Mo (molybdenum) (space group Im-3m), Al on Mo's site at the coherent twin boundary on (112); RPBE on r²SCAN geometries (remark: not checked against measurements); ΔE_seg (site adjacent to the fault plane, nearest position, negative = segregation favored) 0.047 eV; segregation energy at the lowest-energy site near the fault (negative = bound) -0.016 eV
InN (space group P63mc), O on N's site at the I2 stacking fault on (0001), charge +1; PBEsol on r²SCAN geometries (remark: not checked against measurements); dopant segregation energy at the site closest to the fault plane, taken from the side of the polar fault with the lower dopant energy, negative values meaning segregation is favored 0.088 eV; dopant segregation energy at the most favorable site near the fault, taken from the side of the polar fault with the lower dopant energy, negative values meaning segregation is favored 0.006 eV